## Cr₂MnZnF₈ in C2/m
vdW-DF2 results
remark: not the ground state
largest spin moment on one atom: 4.558 μB

## Ba2FeBiO6 in Fm-3m, (110) surface, 8.7 Å film
r2SCAN results
remark: not the ground state
largest spin moment on one atom: 3.971 μB

## La2ZnVO6 in R-3, (11-20) surface, 5.6 Å film
r2SCAN+D3(BJ) results
remark: doubtful: the result may have an error that comes from the set-up or the analysis
largest spin moment on one atom: 0.755 μB

## Si₂CN₄ in Aea2, manganese at the silicon position, 12.5% Mn
HSE06 results
remark: doubtful: two programs disagree under PBEsol
largest spin moment on one atom: 2.900 μB

## Li2NiO2 in P-3m1
WC results
largest spin moment on one atom: 1.548 μB

## Hf₅MnRh₄(110) in P4/mmm, 6.8 Å film
HSE06 results
largest spin moment on one atom: 3.810 μB

## In4Ga2AlP7 in R3m, neutral In vacancy (site 4 of 4), 42-atom cell
PBEsol results
largest spin moment on one atom: 0.330 μB

## Y₅IrRhO₁₂ in C2
HSE06 results
remark: doubtful
largest spin moment on one atom: 1.195 μB